crystal & space group & case & method & remark & result \\
\hline
ordered Hf₀.₅Zr₀.₅O₂ & Pc & substitutional Si on the Hf site next to substitutional C on the O site (Si_Hf–C_O), polar orthorhombic phase, Hf and Zr in alternate (001) planes, charge +1, spin 1/2, on the O site with 2 Hf and 1 Zr at a mean 2.11 Å, about C1 symmetry, nucleus: Zr with 7 O at 2.09 to 2.26 Å, 3.12 Å from the atom with the most spin & HSE06 & the isotropic part is numerically unsure by about 3 MHz; the isotropic part lacks core polarization & smallest-magnitude principal value of the ⁹¹Zr hyperfine tensor -11.7 MHz; zirconium-91 principal hyperfine coupling (intermediate in magnitude) -12.0 MHz; largest-magnitude principal value of the ⁹¹Zr hyperfine tensor -17.0 MHz \\
reaction Ru(PhEt)* → Ru(cyclo[C(CH2CH2)CHCHCHCHCH])* + H* on Ru(10-15) precovered with 13.3 O per nm² & - & 1.35 nm² cell, PhEt: ethylbenzene & r²SCAN+rVV10//rev-vdW-DF2 & the same calculation in rev-vdW-DF2 missed its lab check on clean surfaces' barriers; the layer rearranges into a higher form than its reference, and a lower one may exist; the surface itself rearranges; the search may have missed a lower arrangement of the layer & transition-state energy relative to the separately adsorbed products 0.74 eV \\
the transition state of the gas-phase protolysis IrH(PF3)4 + HCl → IrCl(PF3)4 + H2 & - & singlet path & ωB97X-D3(BJ) & - & H–H distance of the bond being formed 1.02 angstrom; forming H···H Mayer bond order 0.38 \\
pristine (111) facet of Al & - & ordered monolayer of the carboxylic acid C13H10O2 (R-COOH → RCOO* + ½ H2, R = biphenyl-4-yl), 4.84 × 10¹⁴ molecules/cm², 2 per cell & rev-vdW-DF2 & this kind of calculation missed its lab check & d_SAM (top uncoated-surface atom to top adsorbate atom, excl. H) 11.1 angstrom \\